DFT results

crystal & space group & system & theory & displacement d$_{max}$ of the most displaced host atom [angstrom] \\
\hline
Cd$_{5}$ZnSTe$_{5}$ & #25 & neutral cadmium self-interstitial, 24-atom simulation cell & DFT-r2SCAN & 0.176 \\